Computed values

FrAt in Pm-3m
functional: r2SCAN+rVV10
magnetization M: 0.00 μB per atom

Co2Ga4O9 in C2/m
functional: r²SCAN
shear modulus μ: 87 GPa
elastic modulus: 227 GPa

Fe12SbO4(PO4)7 in P1
functional: r2SCAN+U
largest local moment: 3.51 Bohr magnetons
Js: 0.00 T
energy by which FM order is favored over the best competing order: -11 meV per magnetic atom

AlTi7N8 in Fm-3m
functional: r²SCAN
shear modulus μ: 194 GPa
elastic modulus: 476 GPa

Sr3Mg4ON4 in P2/m
functional: HSE
theoretical minimum direct energy gap: 2.98 eV

Zr3C2Bi3 in C2/m
functional: r²SCAN
volume: 22.4 Å3/atom

Ac3Cu4Si4 in Immm
functional: r²SCAN
crystal density: 7.55 g cm⁻³
energy relative to the most stable decomposition products: 50 meV atom⁻¹
cohesive energy (E_coh): 4.59 eV/atom
density of states at the Fermi level: 0.41 per eV per atom

Rb2NaYH6 in Fm-3m
functional: r2SCAN+U ΔSCF, scaled to measurement
estimated lowest 4f→5d absorption energy of Ce³⁺: 2.12 eV

TiSi2O6(116) slab in P4_32_12
functional: r²SCAN
surface energy per unit area: 1.61 J m⁻²

CsCl-type RhBe
functional: r²SCAN
crystal density: 8.80 g cm⁻³
energy relative to the most stable decomposition products: -70 meV atom⁻¹
cohesive energy (E_coh): 5.25 eV/atom
density of states at the Fermi level: 0.62 per eV per atom
experiment: density 9.036 g/cm³ (X-ray density)

B2 YIr
functional: r²SCAN
crystal density: 11.70 g cm⁻³
cohesive energy (E_coh): 6.48 eV/atom
density of states at the Fermi level: 0.251 per eV per atom

Ba2Ir(11-23) slab in P6_3/mmc
functional: r2SCAN+rVV10
remark: perhaps lowered by a distortion
surface energy per unit area: 0.28 J m⁻²

ScRu2Sb in Fm-3m
functional: HSE
theoretical band gap Eg: 0.22 eV

Mo2N in I4_1/amd
functional: GGA-PBEsol
crystal density: 9.68 g cm⁻³
energy relative to the most stable decomposition products: 16 meV atom⁻¹
density of states at the Fermi level: 0.75 per eV per atom
experiment: density 9.3 g/cm³ (β, tetragonal)

Re2Si3(112) slab in I4/mmm
functional: r²SCAN
work function Φ: 5.08 eV

Ga3AlN4 in Cmc21
functional: r2SCAN+rVV10
ΔEf: -0.95 eV/atom